Within r2SCAN molecular dynamics, one impact of a neutral 35 eV Ar atom on Cl-terminated Si0.5Ge0.5(100)-(2×1) (one Cl per dimer atom) (normal-incidence trajectory aimed 0.1 Å off the highest atom (Cl), 0.10 Å from Cl at height 2.0 Å above the top and 0.75 Å from top-level Ge, slab at 0 K) (remark: one trajectory, not a mean) is found to have a greatest depth of the Ar (below the host's highest atom, negative above it) of -3.06 Å, a closest approach of the projectile to any Cl atom of 1.45 Å, a closest approach of the projectile to any Ge atom of 3.24 Å, a greatest recoil energy of any of the slab's Si atoms of 4.61 eV, a greatest recoil energy of any of the slab's Ge atoms of 19.85 eV and a greatest recoil energy of any of the slab's Cl atoms of 16.98 eV.
One impact of a neutral 50 eV Ar atom on reconstructed β-Si3N4(0001) surface, free of adsorbates (perpendicular impact 0.1 Å from the topmost atom (N), trajectory 0.10 Å from N at the top and 1.47 Å from Si at −0.6 Å relative to the top, substrate T = 0 K) was studied in r2SCAN molecular dynamics (remark: the slab is thin for this impact; one trajectory, not a mean), where its greatest depth of the Ar (below the host's highest atom, negative above it) equals 1.29 Å.